First-principles data

diamond cubic Si, substitutional nickel, charge -2, spin 1, about C3v symmetry / r²SCAN on HSE06 geometries / total net spin on nickel atoms 0.85 electrons / total net spin on silicon atoms 1.15 electrons